DFT results

PBEsol gives Mg2TaPt3 (P4/mmm) (remark: without LO-TO splitting) a top optical phonon of 311 cm-1.

PBEsol predicts that SrTiF6 (R-3m) (remark: without LO-TO splitting) has a top optical phonon of 619 cm-1.